{"formula": "Zn0.3125Cd0.25Mg0.4375Se/Hg0.25Mg0.75Se on Hg0.25Mg0.75Se(001)", "xc": "HSE06+SOC", "conduction band offset (Hg0.25Mg0.75Se relative to Zn0.3125Cd0.25Mg0.4375Se) [eV]": -0.280, "calculated Eg(Hg0.25Mg0.75Se) [eV]": 2.11}
{"formula": "Ca3VN3(100) [Cmcm] on a ScAlN2(010) [Pmc21] [wurtzite (10-10)] substrate", "xc": "r²SCAN+rVV10", "work of separation W_sep [J m-2]": 1.71, "shortest interatomic distance across the interface [Å]": 2.25, "potential step due to the interface dipole [eV]": -0.488}
{"formula": "K2SO4(001) [Pnma]/Si(110) [Fd-3m] heterointerface", "xc": "r²SCAN+rVV10 with HSE06 band edges", "valence band offset (K2SO4 relative to Si) [eV]": -4.07, "conduction band offset (K2SO4 relative to Si) [eV]": 2.40}
{"formula": "1L GaSe on a Mo(110) electrode", "xc": "r²SCAN+rVV10", "unrelaxed work of separation W_sep [J m-2]": 1.33, "interfacial separation d_int [Å]": 2.40, "contact work function [eV]": 4.65, "vacuum level change (sheet-covered minus bare surface) [eV]": -0.319}